Calculated properties

compound & space group & case & method & result \\
\hline
BaPtIrGe2 & I-4m2 & - & MS0 & density of states within about 0.2 eV of the Fermi energy 0.376 states/eV per atom \\
V3AuN & Pm-3m, #221 & - & MGGAC & density of states within about 0.4 eV of the Fermi energy 0.860 states/eV per atom \\
TiTaO4 & P21/c, #14 & - & r²SCAN & net magnetic moment μ 0.17 μ_B/atom \\
Pd2CdIn5 & Amm2 & at 1 GPa & PBEsol & density of states within about 0.2 eV of the Fermi energy 0.312 states/eV per atom \\
CeAu2Si2 & I4/mmm, #139 & - & r²SCAN & power reflection coefficient at 589 nm 52.67 %; real part of the complex refractive index at 589 nm 3.526; 589 nm extinction coefficient 3.052; real part of the complex refractive index at 193 nm 1.696; 193 nm extinction coefficient 2.017 \\
FeNi6Ge & P4/mmm & +0.8% uniaxial strain along [001] & LDA & density of states within about 0.2 eV of the Fermi energy 0.780 states/eV per atom; spin polarization near E_F -34.90 %; maximum spin magnetic moment on a single atom 2.766 μB \\
Ta3Co & Cmcm, #63 & at the lattice parameters of Ta3Rh & PBEsol & average distance from each atom to its closest neighbor 2.751 angstrom; average nearest-neighbor distance at the 14-coordinate Co site 2.961 angstrom \\
Ta3SBr7 & Cm, #8 & -3% [010] uniaxial strain & r²SCAN+D3(BJ) & median optical transition energy E_med 5.304 eV; E(ε) − E(0) 8.024 meV atom⁻¹; applied uniaxial stress (σ > 0 for tension) -3.462 GPa \\